monoclinic Ta2SrS4O2 (C2) | optB86b-vdW (remark: doubtful: the cell and its end members may not have kept one structure) | energy of mixing ΔE_mix (reference states: SrTa2O6 and SrTa2S6, both in space group P-31m) -9.222 meV per atom
monoclinic Ta2SrSO5 (Cm) | DFT-PBEsol (remark: doubtful: the cell and its end members may not have kept one structure) | energy of mixing ΔE_mix (reference states: SrTa2O6 and SrTa2S6, both in space group P-31m) 7.599 meV per atom